{"formula": "lithium peroxide (LiO)", "sg": "P63/mmc", "case": "initialized in the wurtzite phase", "xc": "RPA@r²SCAN", "relative energy vs. the P63/mmc polymorph [meV/atom]": 548.8}
{"formula": "rock-salt HfN", "sg": "Fm-3m", "xc": "revTPSS", "remark": "doubtful", "relative energy vs. the P63/mmc polymorph [meV/atom]": -30.34}
{"formula": "indium monoselenide (InSe)", "sg": "P63/mmc", "case": "initialized in the wurtzite phase", "xc": "optB86b-vdW", "remark": "doubtful: it includes the strain energy of another functional's geometry", "relative energy vs. the P63/mmc polymorph [meV/atom]": 155.2}
{"formula": "BiCaCu", "sg": "Pnma", "xc": "r2SCAN meta-GGA", "remark": "doubtful: it relaxed to a cell whose proportions differ from the given one's by over 8%", "relative energy vs. the P63/mmc polymorph [meV/atom]": 1.98}
{"formula": "IrSn", "sg": "Pm-3m", "xc": "optB88-vdW", "remark": "doubtful: it includes the strain energy of another functional's geometry", "relative energy vs. the P63/mmc polymorph [meV/atom]": 358.7}
{"formula": "AgCu2", "sg": "C2/m", "xc": "vdW-DF2", "remark": "doubtful: it includes the strain energy of another functional's geometry", "relative energy vs. the P63/mmc polymorph [meV/atom]": -92.33}
{"formula": "strontium chloride (SrCl2)", "sg": "P-3m1", "xc": "RPA@r²SCAN", "relative energy vs. the P63/mmc polymorph [meV/atom]": -71.98}
{"formula": "PtSn", "sg": "Pm-3m", "xc": "RPA@r²SCAN", "remark": "doubtful: it includes the strain energy of another functional's geometry", "relative energy vs. the P63/mmc polymorph [meV/atom]": 378.1}
{"formula": "N2TeZr2", "sg": "Immm", "xc": "BLYP", "remark": "doubtful: it includes the strain energy of another functional's geometry", "relative energy vs. the P63/mmc polymorph [meV/atom]": -22.65}
{"formula": "HgTe", "sg": "F-43m", "xc": "r2SCAN meta-GGA", "relative energy vs. the P63/mmc polymorph [meV/atom]": -143.0}
{"formula": "BaSn", "sg": "R-3m", "xc": "HSE06 hybrid DFT", "remark": "doubtful: it includes the strain energy of another functional's geometry", "relative energy vs. the P63/mmc polymorph [meV/atom]": 177.5}
{"formula": "1T-niobium disulfide", "xc": "HISS", "remark": "doubtful: it includes the strain energy of another functional's geometry", "relative energy vs. the P63/mmc polymorph [meV/atom]": 30.01}
{"formula": "InPd2Sr", "sg": "R-3m", "xc": "WC", "remark": "doubtful: it includes the strain energy of another functional's geometry", "relative energy vs. the P63/mmc polymorph [meV/atom]": 5.58}
{"formula": "V2AlC", "sg": "R-3m", "xc": "BLYP", "remark": "doubtful: it includes the strain energy of another functional's geometry", "relative energy vs. the P63/mmc polymorph [meV/atom]": 79.35}
{"formula": "Mn3Sn", "sg": "Pm-3n", "xc": "HSE12", "remark": "not the ground state; doubtful: it includes the strain energy of another functional's geometry", "relative energy vs. the P63/mmc polymorph [meV/atom]": 13.11}
{"formula": "CGaRe2", "sg": "P-6m2", "xc": "DFT-LDA", "remark": "doubtful: it includes the strain energy of another functional's geometry", "relative energy vs. the P63/mmc polymorph [meV/atom]": -160.7}
{"formula": "Hf2N2Se", "sg": "P-3m1", "xc": "optB86b-vdW", "relative energy vs. the P63/mmc polymorph [meV/atom]": 14.44}
{"formula": "CaGeHg", "sg": "P4/nmm", "xc": "vdW-DF-C09", "remark": "doubtful: it includes the strain energy of another functional's geometry", "relative energy vs. the P63/mmc polymorph [meV/atom]": 41.90}
{"formula": "IrSb", "sg": "Fm-3m", "xc": "HSE06 hybrid DFT", "remark": "doubtful: it includes the strain energy of another functional's geometry", "relative energy vs. the P63/mmc polymorph [meV/atom]": 459.4}
{"formula": "α-N", "sg": "Pa-3", "xc": "r²SCAN50", "remark": "doubtful: it includes the strain energy of another functional's geometry", "relative energy vs. the P63/mmc polymorph [meV/atom]": -6.84}
{"formula": "AlMg2Zn", "sg": "Amm2", "xc": "r²SCAN+D4", "remark": "doubtful: it includes the strain energy of another functional's geometry", "relative energy vs. the P63/mmc polymorph [meV/atom]": -68.64}
{"formula": "D022-GaMn3", "xc": "DFT (PBEsol)", "remark": "not the ground state", "relative energy vs. the P63/mmc polymorph [meV/atom]": -12.75, "Poisson's ratio (Hill)": 0.337, "polycrystalline P-wave velocity [km/s]": 5.911, "transverse sound velocity vt of the polycrystalline aggregate [km/s]": 2.932, "elastic-constant Debye temperature TD [K]": 432.9}